| compound | system | method | remark | mean length of the O atom's bonds to the host (in the top atomic layer (a threefold site)) [Å] | mean length of the O atom's bonds to the host (in the fifth atomic layer) [Å] |
|---|---|---|---|---|---|
| GaN(000-1)-(2×2)-Ga_ad, clean surface | neutral O atom on N's site, 1.05 nm² cell | r2SCAN+rVV10 | the polar slab has an unscreened field; the reference has a trapped carrier, so it depends on that one's depth | 1.88 | 2.04 |